Computed values

According to r²SCAN+rVV10, amorphous Ge16S50Te34 (remark: a learned potential made the glass) has an ε_static of 16.7.
At the DFT (r2SCAN) level, amorphous Si35Ge31Se34 (remark: a learned potential made the glass) shows a static k value of 13.030.
According to DFT (r2SCAN), glassy Hf17.7Zr11.3Ti4.3O66.7 (remark: a learned potential made the glass) has a static k value of 21.036.
At the DFT (r2SCAN) level, amorphous Al54Na25P11Si10 oxide (remark: a learned potential made the glass) shows a static k value of 7.087.
According to DFT (r2SCAN), glassy Ta15.4Ti8Hf7.4O69.2 (remark: a learned potential made the glass) has a static k value of 21.970.
According to DFT (r2SCAN), amorphous Ta52Zr48 oxide (remark: a learned potential made the glass) has a static k value of 20.596.
At the DFT (r2SCAN) level, glassy Al29.2Mg9.9B3.9O51.9N5.1 (remark: a learned potential made the glass) shows a static k value of 8.044.
According to DFT (r2SCAN), glassy Sn16.5Al10.3In9.9O63.3 (remark: a learned potential made the glass) has a static k value of 12.915.
At the DFT (r2SCAN) level, amorphous Sn72Hf28 oxide (remark: a learned potential made the glass) shows a static k value of 16.615.
According to DFT (r2SCAN), glassy Si33.9La5.4Sr2.1O19.9N38.7 (remark: a learned potential made the glass) has a static k value of 10.452.
At the DFT (r2SCAN) level, glassy Hf26.3Ta3.7Al3.3O66.7 (remark: a learned potential made the glass) shows a static k value of 18.002.
According to DFT (r2SCAN), glassy Si27.7Li11.3O61 (remark: a learned potential made the glass) has a static k value of 5.475.
At the DFT (r2SCAN) level, amorphous Si47Y21Al20Ge12 oxide (remark: a learned potential made the glass) shows a static k value of 7.709.
At the DFT (r2SCAN) level, glassy Ta19.2Nb5.8Si2Zr2O70.8 (remark: a learned potential made the glass) shows a static k value of 17.261.
At the DFT (r2SCAN) level, glassy Zn22.1In16.1Ge5.2O56.6 (remark: a learned potential made the glass) shows a static k value of 13.140.
At the DFT (r2SCAN) level, amorphous Al54Hf25La21 oxide (remark: a learned potential made the glass) shows a static k value of 14.487.